Simulation summary

Q: What does r2SCAN give for a neutral cesium vacancy defect in cesium tin mercury bromide (Cs₂SnHgBr₆) (space group R-3, No. 148) (periodic cell with 30 atoms)?
A: The calculated highest occupied to lowest unoccupied eigenvalue gap is 0.000 eV.

Task: estimate the rev-vdW-DF2 result for intermetallic Mg₂LaPd (space group Cmcm, No. 63) (remark: doubtful: it includes the strain energy of another functional's geometry).
Answer: formation energy from the elements -0.53 eV per atom

Q: What does HSE06 give for a zinc-on-cadmium substitution in ordered Mg₀.₅Cd₀.₅GeP₂ (space group I-4, No. 82) (1 out of 5) (remark: doubtful: it includes the strain energy of another functional's geometry)?
A: The substitution energy E_sub is -0.33 eV.

Task: estimate the optB86b-vdW result for the (110) facet of lanthanum zinc silicide (LaZnSi) (space group I4₁md, No. 109) (7.5 Å slab) (remark: doubtful: it includes the strain energy of another functional's geometry).
Answer: surface energy γ 1.32 J m-2

Q: What does GAM give for Te substituting for I (3-fold site) in SrI2 (space group Pbca) (1 in 16) (remark: doubtful: differences from other cells or methods may come from unequal k-meshes, smearings or other settings)?
A: The maximum spin magnetic moment on a single atom is 0.408 μB.

Task: estimate the HSE06 result for a gold-on-aluminum substitution in L21 TiCu₂Al (1 out of 8).
Answer: substitution energy E_sub 0.31 eV

Q: What does PET-OMat-S (machine-learned potential) give for zirconium iron nitride (Zr₃FeN) (space group Cmcm, No. 63)?
A: The lowest Γ-point phonon frequency excluding acoustic modes (imaginary reported as negative) is 97.51 1/cm.

Q: What does HSE06 give for a neutral tin vacancy defect (next to 1 Se and 5 Te) in Pb₃Sn₃SeTe₅ (space group P2/m, No. 10) (periodic cell with 24 atoms)?
A: The calculated widest DOS gap near the Fermi level E_F is 0.336 eV and the calculated highest occupied to lowest unoccupied eigenvalue gap is 0.000 eV.